Calculated properties

* Pt2NiCuAl2 in R3m, point defect H(i)[0], 24-atom cell, from the pure elements: optB86b-vdW (remark: doubtful: it includes the strain energy of another functional's geometry) formation energy 0.17 eV
* SrTiPd6 in P4/mmm, neutral Pd vacancy (next to 8 Pd and 4 Sr), 32-atom cell, from the pure elements: DFT-PBEsol formation energy 0.59 eV